First-principles data

* FeIrO4 [I41md]: Boltzmann equation in r2SCAN+U (remark: without scattering by electrons or spins) ratio of the best direction's lattice thermal conductivity to the worst's at 300 K by the Boltzmann equation in r2SCAN+U 1.07, lattice thermal conductivity in its worst direction at 300 K by the Boltzmann equation in r2SCAN+U 17.60 W/(m K), mean lattice thermal conductivity in r2SCAN+U at 300 K 18.47 W/(m K)